Q: What does PBEsol give for Au2InSn [P-6m2]?
A: The elastic stiffness c33 is 155.8 GPa, the elastic stiffness c44 is 39.03 GPa, the Drude plasma energy ħω_p averaged over directions is 6.740 eV, the ω_p (basal plane) is 7.103 eV, the directionally averaged resistivity–mean free path product is 12.33 10⁻¹⁶ Ω m² and the basal-plane ρλ is 11.50 10⁻¹⁶ Ω m².

Task: estimate the PET-OMAD-S (machine-learned potential) result for hexagonal MoSb [P-6m2].
Answer: bulk modulus K 149 GPa